Computed values

crystal  symmetry  theory  remark  highest zone-center phonon [cm-1]
monoclinic Sr5Ge2N6  No. 15  r2SCAN  without LO-TO splitting  720